First-principles data

NdCoGa (space group Pnma, no. 62); r²SCAN; nearest neighbours (Co–Ga): 2.49 Å; nearest neighbours (Nd–Co): 2.92 Å
CsRuOsO6 (space group Imma, no. 74); r²SCAN; nearest neighbours (Os–O): 1.87 Å; nearest neighbours (Ru–O): 1.89 Å; nearest neighbours (Cs–O): 3.14 Å
AcRhSiN (space group P4/nmm, no. 129); r²SCAN; nearest neighbours (Si–N): 1.77 Å; nearest neighbours (Rh–Si): 2.38 Å; nearest neighbours (Ac–N): 2.59 Å
ScNi3As2 (space group C2/m, no. 12); r²SCAN; nearest neighbours (Ni–As): 2.24 Å; nearest neighbours (Sc–As): 2.83 Å; nearest neighbours (Sc–Ni): 2.86 Å
CrPSe3 (space group P-1, no. 2); r²SCAN+rVV10; nearest neighbours (P–P): 2.24 Å; nearest neighbours (P–Se): 2.24 Å; nearest neighbours (Cr–Se): 2.48 Å
CuInCr4Te8 (space group F-43m, no. 216); r²SCAN+rVV10; nearest neighbours (Cu–Te): 2.62 Å; nearest neighbours (Cr–Te): 2.73 Å; nearest neighbours (In–Te): 2.76 Å
Cd3(TeO3)2Cl2 (space group C2/m, no. 12); r²SCAN+rVV10; nearest neighbours (Te–O): 1.85 Å; nearest neighbours (Cd–O): 2.22 Å; nearest neighbours (Cd–Cl): 2.63 Å
Ti3Nb13 (space group Amm2, no. 38); r²SCAN; nearest neighbours (Ti–Nb): 2.82 Å; nearest neighbours (Nb–Nb): 2.83 Å
nitrogen (space group R-3c, no. 167); r²SCAN+rVV10; nearest neighbours (N–N): 1.09 Å
C7H8N2OS (space group P21/c, no. 14); r²SCAN+rVV10; nearest neighbours (C–H): 1.08 Å; nearest neighbours (C–O): 1.22 Å; nearest neighbours (C–N): 1.32 Å; nearest neighbours (C–S): 1.77 Å
Sc2Pt2SbAs (space group Pm); r²SCAN; nearest neighbours (Sc–Pt): 2.64 Å; nearest neighbours (Pt–As): 2.65 Å; nearest neighbours (Pt–Sb): 2.71 Å
Ni3PtAl4 (space group R3, no. 146); r²SCAN; nearest neighbours (Ni–Al): 2.41 Å; nearest neighbours (Pt–Al): 2.49 Å
C30H26F8N4O2 (space group P-1, no. 2); r²SCAN+rVV10; nearest neighbours (H–O): 1.00 Å; nearest neighbours (H–N): 1.04 Å; nearest neighbours (C–H): 1.08 Å; nearest neighbours (C–N): 1.33 Å; nearest neighbours (C–F): 1.34 Å; nearest neighbours (C–C): 1.38 Å
Y2Ni3ZnSn4 (space group P-4m2, no. 115); r²SCAN; nearest neighbours (Ni–Sn): 2.46 Å; nearest neighbours (Zn–Sn): 2.61 Å; nearest neighbours (Y–Sn): 3.26 Å
YbSeO4 (space group Cmcm, no. 63); r²SCAN; nearest neighbours (Se–O): 1.67 Å; nearest neighbours (Yb–O): 2.32 Å
Ba2BiPaS6 (space group C2/m, no. 12); r²SCAN+rVV10; nearest neighbours (Pa–S): 2.62 Å; nearest neighbours (Bi–S): 2.75 Å; nearest neighbours (Ba–S): 3.12 Å